First-principles data

Within HSE06 hybrid DFT, TlSmSe₂ (R3̄m) is found to have a undoped Seebeck coefficient (900 K) of 359 μV/K.
Within r2SCAN + spin-orbit coupling, AgAlGeTe₄ (I4̄) (remark: The undoped crystal's own electrons and holes change the coefficient by 10 μV/K or more up to 10¹⁸ per cm³ at 600 K and up to 10¹⁹ at 900 K, and the second set's often at heavier doping and lower temperature too. Those values hang on the gap, and on giving electrons and holes the same relaxation time. r2SCAN usually makes a gap too narrow. HSE06 gives these bands a gap of 0.88 eV) is found to have a undoped Seebeck coefficient with scattering by density of states (300 K) of 305 μV/K, a undoped Seebeck coefficient with scattering by density of states (600 K) of -32 μV/K and a undoped Seebeck coefficient with scattering by density of states (900 K) of -117 μV/K.
Within r2SCAN meta-GGA, YPdAs (Pnma) (at 300 K) (remark: metallic, and in good metals electrons carry most of the heat; the lattice part leaves out scattering by electrons, so may be too high) is found to have a lattice thermal conductivity (a) of 1.7 W/(m K), a lattice thermal conductivity (b) of 2.5 W/(m K) and a lattice thermal conductivity (c) of 1.9 W/(m K).
Within r2SCAN+rVV10, Hg₂CdSe₃ (Cc) is found to have a vibrational free energy (50 K) of 17 meV/atom, a vibrational free energy (100 K) of 7 meV/atom, a vibrational free energy (200 K) of -27 meV/atom, a vibrational free energy (298 K) of -73 meV/atom, a vibrational free energy (600 K) of -257 meV/atom and a vibrational free energy (1000 K) of -561 meV/atom.